Simulation summary

When a substitutional S atom neighboring a substitutional In atom (SSi–InSi) in diamond cubic silicon (q = 0, S = 1/2, approximately C_3v symmetry) is calculated with PBEsol on HSE06 geometries (remark: probably depends on the cell's size), the net spin on all the In atoms is 0.02 electrons, the net spin on all the S atoms is 0.04 electrons and the net spin on all the Si atoms is 0.94 electrons.